formula & space group & functional & remark & total magnetic moment per atom [μB/atom] \\
\hline
Be1 Er2 Pd6 & Fm-3m & r2SCAN meta-GGA & 4f moments left out & 0.00 \\
Li3 Nb1 Se4 & Pna2₁ & r2SCAN+rVV10 & - & 0.00 \\
B2 Mg1 O6 Pt1 & R-3 & r2SCAN meta-GGA & - & 0.00 \\
Ge1 In1 Se3 & P-31m & r2SCAN+rVV10 & - & 0.00 \\
As1 Mg1 Tl1 & P2₁/m & r2SCAN meta-GGA & - & 0.00 \\
NbB₂ (niobium diboride) & P-3m1 & r2SCAN meta-GGA & - & 0.00 \\
HfZrPd2Au4 & P2/c & r2SCAN meta-GGA & - & 0.00 \\
In1 Mg5 O30 Rh1 Sn11 & Cm & HSE06 hybrid DFT & - & 0.00 \\
Ni₂Ge (dinickel germanide) & P4/nmm & revTPSS & - & 0.00 \\
Ge1 Mo1 Si1 & P4/nmm & r2SCAN meta-GGA & - & 0.00 \\
Fe5 Ni4 & I4/mmm & r2SCAN meta-GGA & - & 1.89 \\
Mg1 O8 Pt2 Zn3 & Cmm2 & r2SCAN meta-GGA & - & 0.00 \\